When HfCl4 adsorbed on a full inhibitor layer of HCOOH (bound by HCOOH + OH* → CHO2* + H2O; 4.1 per nm²) on amorphous SiO2 surface bearing 4.1 OH groups per nm² (1.45 nm² periodic slab model) is calculated with ωB97M-V//r²SCAN+rVV10 (remark: not checked against measurements; one patch of a glass that a learned potential made; the slab has a lower form), the energy of molecular adsorption, with negative values meaning bound is -1.39 eV.